## trigonal Al2Fe3Ge (space group #164)
DFT (LDA) results
bulk modulus B: 217 GPa

## tetragonal Mo3W5 (space group #123)
HSEsol results
bulk modulus B: 330 GPa

## hexagonal Fe6PtCo (space group #187)
EAM (force field) results
remark: not the ground state
bulk modulus B: 148 GPa

## Na2AlBO4 (space group I-4)
DFT-PBEsol results
bulk modulus B: 106 GPa

## rhombohedral NbS2 (niobium disulfide) (space group #166)
HSE06+D3(BJ) results
bulk modulus B: 59 GPa
experimental value: NbS2 (phase not stated): bulk modulus = 57 GPa

## hexagonal HfRu6Ge4 (space group #187)
DFT (r2SCAN) results
bulk modulus B: 225 GPa

## tetragonal PbSrTe2 (space group #123), lattice parameters set to CaPbTe2 values
DFT-PBEsol results
bulk modulus B: 53 GPa

## orthorhombic Ni3Fe8Mn (space group #47)
DFT (r2SCAN) results
bulk modulus B: 178 GPa